Computed values

Ag2HgSiS2Te2 (Aem2) | DFT (PBEsol) | direction-averaged hole mass mh (harmonic mean): 0.187 m0 | median of the optical transition energies: 3.564 eV
RhAgNiAl5 (P3m1) | MS-PBEl | average volume per atom: 15 Å³ per atom
Al6BAs7 (R3m), (0001)-plane biaxial strain: +2.25% | DFT (PBEsol) | energy difference ΔE with respect to the unstrained lattice: 10.38 meV per atom | ⟨σ∥⟩ (tension positive): 3.315 GPa
PuAl3 (R-3m) | HISS (remark: not the ground state) | calculated bandgap energy: 0.0 eV